DFT results

## rutile (titanium dioxide), pressure: 2.5 GPa
r²SCAN results
remark: without LO-TO splitting
highest phonon wavenumber at q = 0 (without LO–TO splitting): 825 1/cm
lab value: TiO2 (rutile, P42/mnm) at ambient pressure: highest zone-centre phonon = 826 cm⁻¹ (B2g, highest Raman-active mode)